Calculated properties

Formula  Symmetry  System  Functional  Lowest optical phonon at the zone centre (negative if imaginary) [cm⁻¹]
C7H12Cl6N6O6  C2, no. 5  pressure: 3 GPa  PET-OMat-S+D3(BJ) (machine-learned potential)  47.42